{"formula": "pristine AlN(10-10)", "case": "N atom (bonded to 2 C and Si, and to Al of the surface) of intact adsorbed SiH3(NMe2), surface coverage 1.08 nm⁻²", "xc": "r2SCAN on r2SCAN+rVV10 geometries", "remark": "at best metastable, as a reacted form is lower", "Bader charge of N (ground state) [e]": -1.49, "Bader charge of N (with the core hole, counting its charge) [e]": -1.33, "adsorbate's gain of Bader electrons with the core hole (which overstates the charge transfer)": 0.20}